Computed values

At the r2SCAN level, Ir2Nb5Ta in I4/mmm shows a bulk modulus B of 224 GPa.